* hexagonal Si2W in P6422, hexagonal: r²SCAN wavenumber of the lowest-lying optical phonon at the Brillouin zone centre (negative if imaginary) 160.1 cm^-1
* HgTe in F-43m: GGA-PBE (remark: doubtful) ρ 7.392 g cm⁻³ [experimental value: density = 8.0855 g/cm³ (coloradoite, X-ray)]
* Mo3Ti in R-3m, rhombohedral: GGA-PBEsol ρ 9.124 g cm⁻³, ⟨d_NN⟩ 2.691 Å, a-axis length 8.763 Å, lattice constant c 2.757 Å, mean distance between the titanium site and the 8 closest atoms 2.708 Å
* Ru3Si2Th in P6/mmm, hexagonal, (11-20) biaxial strain, ε = +2%: r²SCAN (remark: doubtful) strain-induced change in total energy 15.52 meV per atom
* InSe3Zr2 in P-3m1, trigonal: GGA-PBE a-axis length 3.852 Å, lattice constant c 11.55 Å, ρ 5.976 g cm⁻³, ⟨d_NN⟩ 2.836 Å
* Al2O6SiZn in I4/m, tetragonal: DFT-LDA E_f -2.28 eV atom⁻¹
* HfMoTi2O8 in Pmmm: r²SCAN ρ 6.133 g cm⁻³, ⟨d_NN⟩ 1.992 Å, a-axis length 3.102 Å, cell parameter along the b axis 6.571 Å, lattice constant c 6.619 Å, mean distance between the molybdenum site and the 6 closest atoms 2.007 Å
* MoSSe3W in Pmn21, orthorhombic, (010) biaxial strain, ε = -1%: PBE+D3(BJ) hole eff. mass (directional harmonic avg.) 0.888 m_e, strain-induced change in total energy 3.183 meV per atom, mean in-plane stress σ_∥ (positive = tensile) -2.514 GPa